cadmium indium selenide (P4̄2m, No. 111) by revTPSS → theoretical VBM–CBM gap 1.1 eV [measured: band gap = 1.48 eV (α, indirect, optical absorption)]
PtCoGeSi (Pmn2₁, No. 31) by LDA → theoretical VBM–CBM gap 0.0 eV
cubic GeTe (Fm-3m) by PBE → theoretical VBM–CBM gap 0.3 eV [measured: GeTe (R3m): optical gap = 0.8 eV (crystalline, approximate absorption edge, probably Burstein-shifted above the true gap)]
ordered Rb₀.₅K₀.₅AsF₆ (P1̄, No. 2), +1.6% biaxial strain in the (001) plane by r2SCAN → theoretical VBM–CBM gap 6.6 eV
Pb₂HfNbO₆ (P4/mmm, No. 123), -3% uniaxial strain along [100] by LDA → theoretical VBM–CBM gap 0.0 eV
LiLaTiNbO₆ (F4̄3m, No. 216) by PBE → theoretical VBM–CBM gap 0.0 eV
HfTaC₂ (R3̄m, No. 166), on the lattice of HfZrC2 by LDA → theoretical VBM–CBM gap 0.0 eV
Pb₂SeCTe₅ (P3m1, No. 156) by r2SCAN → theoretical VBM–CBM gap 0.0 eV
TaReMo₂P₄ (Pmm2, No. 25), +2% biaxial strain in the (001) plane by r2SCAN → theoretical VBM–CBM gap 0.0 eV
InGa3Se4 (P3m1), -1.5% biaxial strain in the (0001) plane by HSE06@PBE → theoretical VBM–CBM gap 1.6 eV
cubic potassium chlorostannate by r2SCAN → theoretical VBM–CBM gap 3.0 eV
GdLuO₃ (P3m1, No. 156) by HSE06 → theoretical VBM–CBM gap 5.5 eV